Computed values

When LaCoGe2Si in Fmm2 is calculated with r2SCAN+rVV10, the theoretical band gap is 0.00 eV.